Calculated properties

Compound, System, Functional, Remark, Result
(001)-oriented monoclinic HfO₂ between two (111)-oriented TiN electrodes, "O vacancy (0.9 Å outside the electrode's outer plane; nearest its centre are Hf at 1.8 Å, Ti at 1.9 Å and Ti at 2.0 Å) in a stack", PBEsol on r2SCAN geometries, atoms' shifts narrowly missed their lab check; one small model of the interface, "Ti 2p ΔBE due to the defect (initial state, single atom, r = 3.4 Å from the defect centre) 0.05 eV; Hf 4f ΔBE due to the defect (initial state, single atom, r = 3.5 Å from the defect centre) -0.14 eV; O 1s ΔBE due to the defect (initial state, single atom, r = 3.6 Å from the defect centre) 0.07 eV; Ti 2p ΔBE due to the defect (initial state, single atom, r = 3.6 Å from the defect centre) -0.02 eV"
amorphous SiO₂ film with TiN(001) top and bottom electrodes and 1.7 × 10¹⁴ cm⁻² of extra oxygen, "interstitial O (1.8 Å into the amorphous SiO2 from the electrode's outer plane; nearest its centre are O at 0.0 Å, Si at 1.6 Å and Ti at 1.8 Å) in a stack", PBEsol on r2SCAN geometries, atoms' shifts narrowly missed their lab check; one small model of the interface, "Ti 2p ΔBE due to the defect (initial state, single atom, r = 3.8 Å from the defect centre) 0.03 eV; Si 2p ΔBE due to the defect (initial state, single atom, r = 3.8 Å from the defect centre) -0.51 eV"
amorphous Ta2O5 between TiN(001) electrodes with 5.2 more O per nm², "interstitial O (1.8 Å into the amorphous Ta2O5 from the electrode's outer plane; nearest its centre are O at 0.0 Å, Ti at 1.8 Å and Ti at 1.8 Å) in a stack", PBEsol on r2SCAN geometries, atoms' shifts narrowly missed their lab check; one small model of the interface; includes a wider rearrangement of the stack; atoms move off their sites, "defect-induced Ti 2p XPS binding energy shift in the initial-state approximation, averaged over 2 atoms located 1.8 Å from the center of the defect 0.14 eV; O 1s ΔBE due to the defect (initial state, single atom, r = 2.6 Å from the defect centre) 0.10 eV; N 1s ΔBE due to the defect (initial state, single atom, r = 2.7 Å from the defect centre) -0.05 eV; O 1s ΔBE due to the defect (initial state, single atom, r = 2.8 Å from the defect centre) -0.24 eV; N 1s ΔBE due to the defect (initial state, single atom, r = 2.8 Å from the defect centre) -0.60 eV; O 1s ΔBE due to the defect (initial state, single atom, r = 2.9 Å from the defect centre) -0.04 eV"
monoclinic HfO₂(001) film with Ti₃AlC(001) top and bottom electrodes, "H on O's site (1.6 Å into the monoclinic HfO2(001) from the electrode's outer plane; nearest its centre are H at 0.0 Å, Ti at 1.8 Å and Hf at 2.0 Å) in a stack", PBEsol on r2SCAN geometries, atoms' shifts narrowly missed their lab check; one small model of the interface; the stack's own moments are left out, "Ti 2p ΔBE due to the defect (initial state, single atom, r = 1.8 Å from the defect centre) -0.25 eV; Hf 4f ΔBE due to the defect (initial state, single atom, r = 2.0 Å from the defect centre) -0.06 eV; Hf 4f ΔBE due to the defect (initial state, single atom, r = 2.1 Å from the defect centre) -0.09 eV; O 1s ΔBE due to the defect (initial state, single atom, r = 2.4 Å from the defect centre) 0.23 eV; O 1s ΔBE due to the defect (initial state, single atom, r = 2.6 Å from the defect centre) 0.02 eV; Al 2p ΔBE due to the defect (initial state, single atom, r = 2.6 Å from the defect centre) 0.09 eV"